Formula	Space group	Method	Result	experiment
K2WTcO6	Fm-3m	r2SCAN+rVV10	volumetric mass density 6.32 g/cm3; E_coh 5.60 eV/atom; density of states at the Fermi level 0.085 per eV per atom	-
Pb3O2(TeO3)	Cmc21	PBE	volumetric mass density 7.19 g/cm3; energy above the lowest-energy combination of other phases -9 meV/atom; E_coh 4.09 eV/atom	Pb3O2(TeO3) (cubic): density 6.65 g/cm³ (powder, calculated from X-ray cell)